First-principles data

formula, symmetry, system, method, relative change in volume ΔV/V0 [%]
NbAu2, "P6/mmm, hexagonal", at 8 GPa, r2SCAN meta-GGA, -3.646